- beta-trigermanium tetranitride, +2.4% shear deformation between [1-100] and [11-20]: PBEsol (remark: doubtful: two programs disagree under PBEsol) directionally averaged hole effective mass (harmonic mean) 6.165 m_0